Q: What does TPSS give for TlAlPAs (space group P3m1)?
A: The computed band gap is 0.00 eV.

Task: estimate the DFT (PBE) result for AlIn2N3 (space group P-3m1) (remark: doubtful).
Answer: hole mass (harmonic mean over directions) 0.693 m_e